Simulation summary

1. monoclinic PbThI6 (P21/m): r2SCAN+rVV10 calculated band gap 2.4 eV